Computed values

At the r²SCAN+rVV10 level, monoclinic SrCaPb2Br8 (P2/m) shows an atomic volume of 35.3 Å^3/atom.

At the r2SCAN level, monoclinic V6CrMn2 (C2/m) shows a nearest-neighbour V–Mn distance of 2.53 Å, a nearest-neighbour V–Cr distance of 2.54 Å and a first-neighbor distance r(V–V) of 2.54 Å.